Compound, Space group, Method, Total energy with respect to the P4/nmm-ordered phase [meV atom⁻¹]
PtSiGe, P42/mmc, MACE-MPA-0 (machine-learned potential), 64.52